DFT results

compound	case	method	minimum optical phonon frequency ω_min at the Γ point (imaginary modes negative) [cm⁻¹]
cubic perovskite TiSrO3	+1.6% uniaxial strain along [111], other dimensions held	PBE+U	83.81